We ran DFT (LDA) on Zn substituting for Al (11-fold site) in delta-Al3Ni2 (P-3m1) (1 in 18) (remark: doubtful: it includes the strain energy of another functional's geometry) and found that its substitution energy E_sub is 0.86 eV.
We ran DFT-PBE on a neutral Pt-on-Se antisite (site 1 of 5) in a sheet of Pt4SSe7 (24-atom cell) and found that its geometric thickness (center to center of the outermost atoms) is 2.726 Å, its average nearest-neighbor outward relaxation at the defect site is 0.004 Å and its largest atomic shift in the host crystal is 0.029 Å.
We ran DFT-PBE on the neutral vacancy in α-elemental magnesium (36-site supercell) and found that its electronic density of states near the Fermi level (within about 0.4 eV) is 0.414 states/eV per atom.
We ran DFT-PBE on the CaF2-type nickel disilicide(111) surface (12.4 Å thick film) (remark: doubtful: it includes the strain energy of another functional's geometry) and found that its specific surface energy is 0.97 J m⁻².
When the Pb5S2Se2Te(11-20) surface (R-3m) (6.5 Å thick film) is calculated with DFT-PBE, the electron work function is 4.18 eV.
We ran PET-OMat-S (machine-learned potential) on Cu3AuO2 (R-3m) (remark: doubtful: it relaxed to a cell whose proportions differ from the given one's by over 8%) and found that its V/N is 14.3 Å³ per atom.
We ran PET-MAD-S 1.6 (machine-learned potential) on Sn2ZnMg3Si2N8 (C2) and found that its bulk elastic modulus is 155 GPa.
When the hcp metallic silver(0001) surface (4.7 Å thick film) is calculated with DFT-PBEsol, the electronic density of states near the Fermi level (within about 0.2 eV) is 0.300 states/eV per atom.
When V substituting for Hf in HfNbO4 (P-4m2) (1 in 4) is calculated with DFT-PBE, the a-axis length is 3.549 Å, the c lattice constant is 5.131 Å, the mean dopant-site bond length (CN = 4) is 1.856 Å and the volume change per atom is -1.899 %.
When Li2Na2TeSe (R3m) is calculated with HSE06@PBE, the calculated E_gap is 2.91 eV.
We ran WC on a neutral silicon monovacancy (10-fold site) in NiCoSi4 (R-3m) (24-site supercell) and found that its electronic density of states near the Fermi level (within about 0.4 eV) is 0.299 states/eV per atom.
We ran DFT-PBE on the B1 zirconium(IV) carbide(001) surface (18.8 Å thick film) and found that its mean nearest-neighbour (NN) spacing is 2.312 Å, its separation of the film's two opposite outermost atomic planes is 16.45 Å and its minimum interatomic distance is 2.239 Å.